First-principles data

formula & space group & method & bulk elastic modulus [GPa] \\
\hline
Sc7Si2Te2 & Imm2 & r²SCAN+rVV10 & 80 \\